Computed values

* SrNiSi [#198]: SevenNet-0 (machine-learned potential) atomic volume 21.2 Å^3/atom
* Al₇P₃As₃Sb [#44], neutral vacancy on the phosphorus sublattice (site 1 of 3), 28-atom host supercell: r²SCAN average outward displacement of the defect's nearest neighbors -0.203 Å, maximum atomic displacement in the host lattice 0.280 Å
* TiCo₃Al₂ (010) surface [#65], thickness t = 6.1 Å: PBEsol DOS near EF (about ±0.2 eV) 0.775 states/eV per atom, highest spin magnetic moment among all atomic sites 0.000 Bohr magnetons
* NbNiSi₂ [#129]: LDA DOS near EF (about ±0.4 eV) 0.584 states/eV per atom, highest spin magnetic moment among all atomic sites 0.000 Bohr magnetons